When the oxygen vacancy with added hydrogen near the interface between Si4O5N2 and (001) silicon (0.6 Å into the amorphous Si4O5N2 from interface 1) is calculated with TASK (remark: one site in one model; shallow levels aren't counted), the charge state of lowest formation energy with EF at the silicon valence band edge is 1 e and the q(EF = EC), Si is -1 e.